Simulation summary

[LDA] titanium niobium silicide Ti3NbSi2 in Cmmm, no. 65: average DOS within approximately ±0.2 eV of the Fermi level = 0.806 states/eV per atom
[HSE06] intermetallic TiAuAg2 in I4/mmm, no. 139, lattice parameters set to ScAuAg2 values: average DOS within approximately ±0.2 eV of the Fermi level = 0.425 states/eV per atom, spin polarization near the Fermi level = 13.60 %, max. atomic spin moment ms = 1.461 μB
[r2SCAN] intermetallic Ti3Ru in Immm, no. 71: average DOS within approximately ±0.2 eV of the Fermi level = 1.006 states/eV per atom, mean Fermi speed = 2.735 10⁵ m/s, Drude plasma energy ħω_p averaged over directions = 4.028 eV, direction-averaged ρλ = 9.930 10⁻¹⁶ Ω m²
[HSE12] molybdenum carbide Mo4C3 in R3m, no. 160: average DOS within approximately ±0.2 eV of the Fermi level = 0.331 states/eV per atom